r²SCAN gives Ru replacing Co at the Σ11 (113)[1-10] STGB in fluorite-structure CoSi2 (area per solute atom of 0.94 nm²) (remark: not checked against measurements) a segregation energy from a substitutional site in bulk CoSi2 (negative if bound) (most stable site) of -1.47 eV.
r²SCAN gives Cu substituting for Co at the coincidence interface of Si-terminated CoSi2(111) with Ta-terminated WC-type TaN(0001) (substitutional solute on the Co sublattice at 1.8 Å from the interfacial plane, 0.86 nm² per solute, 7:12 supercell matching, rotation 10.9°, in-plane strain in TaN of -2.2% and -2.2%) (remark: not checked against measurements; an idealized interface, with no sites tried inside the TaN) a segregation energy from a substitutional site in bulk CoSi2 (negative if bound) of 0.23 eV.